Simulation summary

When the reaction cyclo[C(CH(CH3)2)CH(O)CHC(CH2)CHCH]* + O* → cyclo[C(C(CH3)2)CH(O)CHC(CH2)CHCH]* + OH* on Ru(0001) is calculated with rev-vdW-DF2, the C-H distance in the transition state (breaking bond) is 1.49 Å, the H-O distance in the transition state (forming bond) is 1.10 Å, the magnitude of the transition state's imaginary frequency (rigid slab) is 754 cm-1, the net Bader charge on the adsorbate in the transition state is -1.48 e and the zero-point correction to the forward barrier is -0.13 eV.

We ran rev-vdW-DF2 on *CCHCHCCHCHC + *O → *CCHCHCCHCC + *OH on Rh(211) and found that its C-H distance in the transition state (breaking bond) is 1.49 Å, its H-O distance in the transition state (forming bond) is 1.16 Å, its magnitude of the transition state's imaginary frequency (rigid slab) is 1279 cm-1, its net Bader charge on the adsorbate in the transition state is -1.50 e and its zero-point correction to the forward barrier is -0.15 eV.

When the surface reaction C6H6(ads) → cyclo[CCHCHCHCHCH](ads) + H(ads) on Mo(111) is calculated with rev-vdW-DF2, the C-H distance in the transition state (breaking bond) is 1.78 Å, the magnitude of the transition state's imaginary frequency (rigid slab) is 697 cm-1, the net Bader charge on the adsorbate in the transition state is -1.09 e and the zero-point correction to the forward barrier is -0.11 eV.

We ran rev-vdW-DF2 on the bond scission of adsorbed CH3OH that gives CH2OH* and H* on iridium (211) and found that its C-H distance in the transition state (breaking bond) is 1.39 Å, its magnitude of the transition state's imaginary frequency (rigid slab) is 735 cm-1, its net Bader charge on the adsorbate in the transition state is 0.08 e and its zero-point correction to the forward barrier is -0.14 eV.